r2SCAN predicts that cadmium thiogallate (CdGa2S4) has a density of 3.95 g/cm³ and an energy above competing phases of -34 meV/atom. Experiment gives it a density of 4.03 g/cm³ (defect chalcopyrite).
r2SCAN+rVV10 predicts that trigonal Na2PoI6 (space group No. 162) has a density of 4.77 g/cm³, an energy above competing phases of 62 meV/atom and a cohesive energy of 2.21 eV/atom.